α-aluminum oxide, carbon-for-oxygen substitution adjacent to an yttrium-for-aluminum substitution, charge +3, spin 1/2, about C1 symmetry, nucleus: O with 1 C at 1.40 Å and 3 Al at 1.94 to 2.11 Å, 1.4 Å from the atom with the most spin
functional: DD-PBE0 on HSE06 geometries
isotropic ¹⁷O hyperfine coupling a: -12.7 MHz
axial ¹⁷O hyperfine coupling b (A∥ = a + 2b): -16.0 MHz
quadrupole coupling eQVzz/h of ¹⁷O: -7.59 MHz
net spin on the atom (in its Voronoi cell): 0.084 electrons

zincite (zinc(II) oxide), silver-for-zinc substitution adjacent to a hydrogen interstitial defect, charge +1, spin 1/2, about Cs symmetry, nucleus: O with 3 Zn at 1.94 to 2.01 Å and 1 Ag at 2.02 Å, 2.02 Å from the atom with the most spin, mean of 2 alike
functional: DFT-HSE06
remark: sensitive to the k-mesh
isotropic ¹⁷O hyperfine coupling a: -18.0 MHz
axial ¹⁷O hyperfine coupling b (A∥ = a + 2b): -24.7 MHz
quadrupole coupling eQVzz/h of ¹⁷O: -2.69 MHz
field-gradient asymmetry η: 0.39
net spin on the atom (in its Voronoi cell): 0.146 electrons
net s spin on the atom (in its PAW sphere): 0.003 electrons

β-Ga2O3 (C2/m), Be on Ga's site next to Cl on O's site, charge +1, spin 1/2, on the Ga site with 4 O at a mean 1.84 Å and the O site with 3 Ga at a mean 1.91 Å, about C1 symmetry, nucleus: O with 1 Be at 1.68 Å and 2 Ga at 1.94 to 2.10 Å, with the most spin
functional: DD-PBE0 on HSE06 geometries
isotropic ¹⁷O hyperfine coupling a: -73.1 MHz
axial ¹⁷O hyperfine coupling b (A∥ = a + 2b): -103 MHz
quadrupole coupling eQVzz/h of ¹⁷O: -8.24 MHz
net spin on the atom (in its Voronoi cell): 0.649 electrons

cubic Y2O3 (Ia-3), Cu on Y's site, charge +2, spin 1, on the Y site with 6 O at a mean 2.28 Å, about C1 symmetry, nucleus: O with 1 Cu at 1.88 Å and 3 Y at 2.29 to 2.40 Å, 3.05 Å from the atom with the most spin
functional: r²SCAN on HSE06 geometries
remark: a lower, rearranged state exists; in a test radical the isotropic part was over 25% off the all-electron value
isotropic ¹⁷O hyperfine coupling a: -1.67 MHz
axial ¹⁷O hyperfine coupling b (A∥ = a + 2b): -2.58 MHz

α-quartz silicon dioxide (P3_221), germanium-for-silicon substitution adjacent to a sulfur-for-oxygen substitution, charge -1, spin 1/2, about C1 symmetry, nucleus: O with 2 Si at 1.60 to 1.62 Å, 4.24 Å from the atom with the most spin
functional: DFT-HSE06
remark: a lower, rearranged state exists
isotropic ¹⁷O hyperfine coupling a: -6.66 MHz
axial ¹⁷O hyperfine coupling b (A∥ = a + 2b): -1.11 MHz
quadrupole coupling eQVzz/h of ¹⁷O: -5.01 MHz
field-gradient asymmetry η: 0.39
net spin on the atom (in its Voronoi cell): 0.007 electrons
net s spin on the atom (in its PAW sphere): 0.001 electrons

ordered Hf0.5Zr0.5O2 (Pc), nitrogen-for-oxygen substitution adjacent to a scandium-for-hafnium substitution, polar orthorhombic phase, Hf and Zr in alternate (001) planes, charge +3, spin 1/2, on the O site with 2 Hf and 1 Zr at a mean 2.11 Å, about C1 symmetry, nucleus: O with 1 N at 1.35 Å, 1 Sc at 2.25 Å and 2 Zr at 2.31 to 2.45 Å, 1.35 Å from the atom with the most spin
functional: r²SCAN on HSE06 geometries
remark: in a test radical the isotropic part was over 25% off the all-electron value
isotropic ¹⁷O hyperfine coupling a: -25.6 MHz
axial ¹⁷O hyperfine coupling b (A∥ = a + 2b): -26.8 MHz

baddeleyite-type hafnia, scandium-for-hafnium substitution adjacent to a silicon-for-hafnium substitution, charge -2, spin 1/2, about C1 symmetry, nucleus: O with 1 Si at 1.68 Å and 2 Hf at 2.11 to 2.19 Å, 1.68 Å from the atom with the most spin
functional: DFT-HSE06
isotropic ¹⁷O hyperfine coupling a: -65.8 MHz
axial ¹⁷O hyperfine coupling b (A∥ = a + 2b): -8.48 MHz
quadrupole coupling eQVzz/h of ¹⁷O: -3.26 MHz
field-gradient asymmetry η: 0.65
net spin on the atom (in its Voronoi cell): 0.053 electrons
net s spin on the atom (in its PAW sphere): 0.007 electrons

baddeleyite (zirconium dioxide), palladium-for-zirconium substitution, charge -3, spin 1/2, about C1 symmetry, nucleus: O with 4 Zr at 2.10 to 2.31 Å, 4.59 Å from the atom with the most spin
functional: r²SCAN on HSE06 geometries
remark: in a test radical the isotropic part was over 25% off the all-electron value
isotropic ¹⁷O hyperfine coupling a: -3.70 MHz
axial ¹⁷O hyperfine coupling b (A∥ = a + 2b): -0.98 MHz